formula, case, theory, remark, intrinsic E_c from the steepest slope of the path (forward) [MV/cm], "intrinsic coercive field for backward switching, from the steepest slope of the energy path [MV/cm]"
polar orthorhombic (Pca21) HfO2 with In on 18.8% of the cation sites and compensating vacancies on 4.69% of the O sites, "σ = 0, one Hf26In6O61 SQS supercell, coherent polarization reversal with polar/spacer layer exchange", r²SCAN+rVV10, this method missed its lab check; real films switch at far lower fields, 7.2, 4.1
polar orthorhombic HfO2 containing Sn on 3.12% of cation sites and uncompensated V_O on 3.12% of O sites, "zero external stress, single Hf31SnO62 SQS cell, concerted ferroelectric switching by O migration across the cation layers via Pbcm", DFT-LDA, the same calculation in r2SCAN+rVV10 missed its lab check; real films switch at far lower fields, 22.6, 15.6
polar orthorhombic (Pca21) ZrO2 with Mg on 3.12% of the cation sites and compensating vacancies on 1.56% of the O sites, "(111) thin film, in-plane biaxial strain +2%, one Zr31MgO63 quasirandom supercell, homogeneous ferroelectric switching along the Pbcm path in which O²⁻ penetrates the cation planes", DFT-LDA, the same calculation in r2SCAN+rVV10 missed its lab check; real films switch at far lower fields, 16.7, 15.1
polar orthorhombic (Pca21) Hf0.5Zr0.5O2 with Gd on 6.25% of the cation sites and compensating vacancies on 1.56% of the O sites, "biaxially strained (-2%) (001) film, single Hf15Zr15Gd2O63 SQS, coherent polarization reversal by exchange of the polar and nonpolar spacer layers", DFT (PBEsol), the same calculation in r2SCAN+rVV10 missed its lab check; real films switch at far lower fields, 10.4, 6.7
polar orthorhombic (Pca21) HfO2 with La on 6.25% of the cation sites and compensating vacancies on 1.56% of the O sites, "zero stress, single Hf30La2O63 SQS, homogeneous polarization switching via the tetragonal phase", DFT-LDA, the same calculation in r2SCAN+rVV10 missed its lab check; the tetragonal structure is distorted; real films switch at far lower fields, 20.5, 12.7
polar orthorhombic (Pca21) HfO2 with Sr on 3.12% of the cation sites and compensating vacancies on 1.56% of the O sites, "(111) thin film, in-plane biaxial strain 0%, one Hf31SrO63 quasirandom supercell, homogeneous ferroelectric switching along the Pbcm path in which O²⁻ penetrates the cation planes", r2SCAN meta-GGA, the same calculation in r2SCAN+rVV10 missed its lab check; real films switch at far lower fields, 20.1, 18.9
polar orthorhombic (Pca21) HfO2 with uncompensated vacancies on 1.56% of the O sites, "stress-free, Hf32O63 cell, uniform polarization reversal through the tetragonal structure", DFT (PBEsol), the same calculation in r2SCAN+rVV10 missed its lab check; real films switch at far lower fields, 18.1, 18.3
wurtzite GaN doped with 16.7% B on the cation sites, "zero stress, one Ga40B8N48 SQS supercell, coherent switching path through the planar layered-hexagonal structure", r²SCAN+rVV10, this method missed its lab check; real films switch at far lower fields, 36.7, 35.3
polar orthorhombic HfO2 containing Sn on 6.25% of cation sites and uncompensated V_O on 3.12% of O sites, "σ = 0, one Hf30Sn2O62 SQS supercell, coherent polarization reversal with polar/spacer layer exchange", r2SCAN meta-GGA, the same calculation in r2SCAN+rVV10 missed its lab check; another path to the same state is lower; real films switch at far lower fields, 14.4, 12.3
cation-codoped polar orthorhombic HfO2 containing In (3.12% of cation sites) and Nb (3.12% of cation sites), "zero external stress, single Hf30InNbO64 SQS cell, concerted ferroelectric switching by O migration across the cation layers via Pbcm", r2SCAN meta-GGA, the same calculation in r2SCAN+rVV10 missed its lab check; real films switch at far lower fields, 18.5, 18.8
"Ga,F-codoped polar orthorhombic ZrO2 (Pca2₁) with Ga on 6.25% of cation sites and F on 3.12% of anion sites", "zero stress, single Zr30Ga2O62F2 SQS, homogeneous polarization switching via the tetragonal phase", r2SCAN meta-GGA, the same calculation in r2SCAN+rVV10 missed its lab check; real films switch at far lower fields, 7.6, 4.4
polar orthorhombic (Pca21) Hf0.5Zr0.5O2 with La on 6.25% of the cation sites and compensating vacancies on 1.56% of the O sites, "biaxially strained (-1%) (001) film, single Hf15Zr15La2O63 SQS, coherent polarization reversal through the tetragonal structure", r2SCAN meta-GGA, the same calculation in r2SCAN+rVV10 missed its lab check; the tetragonal structure is distorted; real films switch at far lower fields, 17.2, 7.2